Calculated properties

formula	symmetry	case	theory	remark	lowest zone-center optical phonon frequency (negative if imaginary) [1/cm]
KIrS2	R3m	+3% uniaxial strain along [0001], other dimensions held	r2SCAN meta-GGA	-	95.47
Ti2CrN	R-3m	-	r2SCAN meta-GGA	-	108.3
Au$_2$PdZn$_2$	R$\bar{3}$m, rhombohedral	-	r2SCAN meta-GGA	-	92.03
In$_2$Rh	P4/mmm, tetragonal	-	DFT (PBEsol)	-	86.15
Ru$_2$TaW$_3$	Cmm2, orthorhombic	-	PET-MAD-S 1.6 (machine-learned potential)	-	-110.3
As$_3$Ba	C2/m, monoclinic	(001) biaxial strain, ε = +1.6%	DFT (PBEsol)	-	46.14
GaIn$_3$Pd$_6$Ti$_2$	Cmmm, orthorhombic	-	DFT (PBEsol)	-	34.38
CsAgS	P63/mmc	-	vdW-DF3-opt2	-	49.08
B$_4$InP$_5$	R3m, rhombohedral	-	PET-OMat-S (machine-learned potential)	-	24.58
AuIn$_2$	Fm$\bar{3}$m, cubic	uniaxial strain ε = +1.6% along [111]	DFT (PBEsol)	-	114.5
Na$_2$NiO$_2$	R$\bar{3}$m, rhombohedral	-	SevenNet-0 (machine-learned potential)	-	110.0
FeIn$_3$	P4$_2$/mnm, tetragonal	-	r2SCAN meta-GGA	doubtful: a missing or small moment may come from starting with too little spin, or none	45.08
AlCuPtRh	Pmmm, orthorhombic	-	r2SCAN meta-GGA	-	83.01
As$_2$Cd	I4$_1$22, tetragonal	(110) biaxial strain, ε = -4.5%	optPBE-vdW	-	33.75
RbN3	R-3m	-	SG4	-	104.6
Cd2Zn3S2Se3	R3m	+1% biaxial strain in the (11-20) plane	Stillinger-Weber (force field)	-	46.86